r2SCAN+D3(BJ) run on cubic CaB6 (space group Pm-3m, cubic), -0.75% uniaxial strain along [001] finished: theoretical band gap = 0.00 eV; vs lab value: unstrained CaB6 (Pm-3m): band gap = 1.0 eV
DFT-LDA run on HfSnGeSiO8 (space group P-1) finished: volume = 10.2 Å³/atom
r²SCAN run on monoclinic HfGeTi2O8 (space group P2, monoclinic), +1.2% biaxial strain in the (001) plane finished: lattice constant a = 5.433 Å, lattice constant b = 5.439 Å, lattice constant c = 5.548 Å, density = 5.510 g/cm³, mean distance to the nearest neighbour = 1.930 Å, shortest distance from Ge to its first shell of neighbours = 1.893 Å
GGA-PBE run on orthorhombic Ni5Pt3CoFe3 (space group Pmmm, orthorhombic), +2.25% shear strain between [001] and [100] finished: density of states within about 0.4 eV of the Fermi level = 0.889 states/eV per atom, spin polarisation near the Fermi level = -50.85 %, largest spin moment on one atom = 2.969 μB
HSE06@PBE run on monoclinic ordered Hf0.5Zr0.5Se2 (space group Pc, monoclinic), -1% biaxial strain in the (010) plane finished: theoretical smallest direct gap = 1.848 eV
GGA-PBE run on Ti3Ta3Ru4Cu2 (space group P-3m1), -1.2% biaxial strain in the (0001) plane (remark: doubtful: the average over energy may be far from the value at the Fermi level itself, and can even change the other way) finished: density of states within about 0.4 eV of the Fermi level = 0.606 states/eV per atom
GGA-PBEsol run on rutile GeO2, -1% uniaxial strain along [001] finished: mean electron mass = 0.24 m_e
GFN1-xTB (tight binding) run on cubic ordered AlSb0.25P0.75 (space group P-43m, cubic), +1% uniaxial strain along [001] (remark: without LO-TO splitting) finished: top optical phonon = 382 cm-1
r²SCAN run on orthorhombic IrRu5MoW (space group Amm2, orthorhombic), +1.2% shear strain between [100] and [001] finished: density of states within about 0.2 eV of the Fermi level = 0.803 states/eV per atom, energy relative to the unstrained cell = 1.213 meV/atom, shear stress = 2.261 GPa
GGA-PBEsol run on orthorhombic ordered Sn0.25Si0.75O2 (space group Cmmm, orthorhombic), +2.4% uniaxial strain along [100] finished: lattice constant a = 6.185 Å, lattice constant b = 6.234 Å, lattice constant c = 5.626 Å, density = 5.067 g/cm³, mean distance to the nearest neighbour = 1.813 Å, shortest distance from Si to its first shell of neighbours = 1.776 Å
SevenNet-0 (machine-learned potential) run on tetragonal RuLaSi (space group P4/nmm, tetragonal), -4.5% biaxial strain in the (001) plane finished: lowest optical phonon at the zone centre (negative if imaginary) = 67.36 cm⁻¹
GGA-PBEsol run on hexagonal Cu2La (space group P6/mmm, hexagonal), -0.5% biaxial strain in the (11-20) plane finished: density of states within about 0.2 eV of the Fermi level = 0.608 states/eV per atom, mean Fermi velocity = 5.404 10⁵ m/s, energy relative to the unstrained cell = 0.270 meV/atom, mean in-plane stress, positive in tension = -0.444 GPa